Calculated properties

compound  space group  system  method  near-Fermi-level density of states (DOS, window half-width ≈ 0.4 eV) [states/eV per atom]  spin polarization near the Fermi level [%]  maximum site-projected spin moment [Bohr magnetons]
SnCrS₂  R3̄m  moments aligned in the same direction  PBEsol  0.508  70.34  2.492